Calculated properties

compound; symmetry; system; theory; remark; result
LuHCl; R-3m; sheet, 1 layer; rVV10; -; formation energy -1.42 eV per atom
Ta2Se9; P-1; neutral Se vacancy (VSe) (site 4 of 9), 44-atom cell, Ta-rich growth conditions; PET-OMat-S (machine-learned potential); doubtful: it includes the strain energy of another functional's geometry; formation enthalpy -0.37 eV
Al2PAs (100); Pca2_1; slab thickness = 13.6 Å; SCAN; -; valence band maximum below the vacuum level 5.71 eV
Ba3Pd2Zn4; C2/m; -; HSE06; doubtful: it includes the strain energy of another functional's geometry; formation energy -0.43 eV per atom